Crystal & Space group & Theory & Result \\
\hline
TaRhCu$_{2}$ & I-4m2 & DFT-r2SCAN & reflection dip wavelength λ$_{dip}$ 420 nm; reflectance at the local minimum of the reflection spectrum 47 % \\
Sc$_{3}$P$_{2}$S & Immm & DFT-r2SCAN & G-modulus 74.4 GPa; E 180 GPa; lateral contraction ratio ν 0.21; crystal density 3.44 g/cc; K 104 GPa; elastic anisotropy (universal index) 0.29 \\
Ba$_{4}$IrGa$_{3}$ & Pmm2 & DFT-r2SCAN & imaginary part of the dielectric constant due to interband transitions at 3 eV 8.3; imaginary part of the dielectric constant due to interband transitions at 5 eV 4.9 \\
CsMnNpCl$_{6}$ & Imma & r2SCAN+U & total magnetic moment per atom 0.00 μ_B/atom \\
PrAu2In4 & Pnma & DFT-r2SCAN & imaginary part of the dielectric constant due to interband transitions at 3 eV 17; imaginary part of the dielectric constant due to interband transitions at 5 eV 4.4 \\
Na$_{2}$UZr$_{2}$S$_{6}$ & C2/m & DFT-r2SCAN & m(U) 2.27 μB; m(Zr) 0.22 μB \\
SrLa$_{2}$Te$_{3}$ & Immm & r2SCAN+rVV10 & E$_{F}$-referenced center of mass of the occupied Te 5p partial DOS -3.90 eV \\
InSnSe & I4/mmm & r2SCAN+rVV10 & shortest In–Se distance 2.77 Å; shortest In–Sn distance 2.93 Å; shortest Sn–Sn bond length 2.99 Å \\
La2HfIr4Si3 & P-4m2 & DFT-r2SCAN & imaginary part of the dielectric constant due to interband transitions at 0.5 eV 32; imaginary part of the dielectric constant due to interband transitions at 0.75 eV 31; imaginary part of the dielectric constant due to interband transitions at 1 eV 27; imaginary part of the dielectric constant due to interband transitions at 1.25 eV 20; imaginary part of the dielectric constant due to interband transitions at 1.5 eV 17; imaginary part of the dielectric constant due to interband transitions at 2 eV 13 \\
MgMnSnS$_{4}$ & Imma & DFT-r2SCAN & total magnetic moment per atom 0.00 μ_B/atom \\
NbMn12 & I-4m2 & DFT-r2SCAN & per-atom electron population of the occupied Nb(4d) states 4.6; E$_{F}$-referenced center of mass of the occupied Nb 4d partial DOS -1.46 eV; per-atom electron population of the occupied Mn(3d) states 5.6; E$_{F}$-referenced center of mass of the occupied Mn 3d partial DOS -3.14 eV \\
ScZrAl2 & Pmma & DFT-r2SCAN & mean Bader effective charge Q$_{B}$ of Sc 1.26 e; mean Bader effective charge Q$_{B}$ of Zr 0.82 e; mean Bader effective charge Q$_{B}$ of Al -1.04 e \\
C$_{14}$H$_{12}$FeN$_{2}$O$_{6}$ & C2/c & r2SCAN+rVV10 & calculated E$_{gap}$ 1.11 eV \\
Fe2Ni3Zn & P4/mmm & DFT-r2SCAN & E$_{f}$ -0.14 eV/atom \\
La$_{2}$FeCuC & P4/mmm & DFT-r2SCAN & per-atom electron population of the occupied La(5d) states 2.2; E$_{F}$-referenced center of mass of the occupied La 5d partial DOS -2.01 eV; per-atom electron population of the occupied La(4f) states 0.2; E$_{F}$-referenced center of mass of the occupied La 4f partial DOS -1.71 eV; per-atom electron population of the occupied Fe(3d) states 6.6; E$_{F}$-referenced center of mass of the occupied Fe 3d partial DOS -2.23 eV \\
Sc$_{3}$PtGaAl$_{2}$Ge$_{2}$ & Amm2 & DFT-r2SCAN & mean Bader effective charge Q$_{B}$ of Sc 1.51 e; mean Bader effective charge Q$_{B}$ of Pt -3.35 e; mean Bader effective charge Q$_{B}$ of Ga -0.10 e; mean Bader effective charge Q$_{B}$ of Al 1.63 e; mean Bader effective charge Q$_{B}$ of Ge -2.17 e \\
Sr$_{2}$BiO$_{4}$ & Pbam & DFT-r2SCAN & g(E$_{F}$) 0.29 per eV per atom \\
CaBiMn$_{2}$O$_{6}$ & Pmn2$_{1}$ & r2SCAN+U & saturation magnetization 0.73 T; Fermi-level spin polarization 100 % \\
Cs3In2Cl9 & R-3c & r2SCAN+rVV10 & electron effective mass for density of states calculations 0.62 mₑ; effective density of states at the conduction band edge at 300 K 1.2e+19 cm⁻³; spacing of the two lowest CBs 0.24 eV; hole effective mass 3.5 mₑ; DOS effective mass m*$_{DOS}$ (holes) 4.0 mₑ; effective DOS N$_{v}$ (T = 300 K) 2e+20 cm⁻³ \\
RhHg$_{2}$ & P4/mmm & DFT-r2SCAN & mean Bader effective charge Q$_{B}$ of Rh -0.12 e; mean Bader effective charge Q$_{B}$ of Hg 0.06 e \\
CaYAg10 & Pmmm & DFT-r2SCAN & real part of the relative permittivity at 633 nm -14; imaginary dielectric function ε$_{2}$(633 nm) 6.8 \\
Sr$_{2}$InGaS$_{5}$ & Cmc2$_{1}$ & r2SCAN + SOC & valence-band spin splitting 12 meV; spin-splitting parameter α of the valence band 0.26 eV Å; spin splitting of the conduction band 0.00 meV \\
Li$_{2}$LaPuSe$_{4}$ & P2/m & r2SCAN+rVV10 & electron effective mass along [010] 7.2 mₑ; electron effective mass m$_{e}$* at 11° to [10−1] 17 mₑ \\
GdNi$_{2}$As$_{2}$ & I4/mmm & DFT-r2SCAN & volume 16.1 Å³/atom \\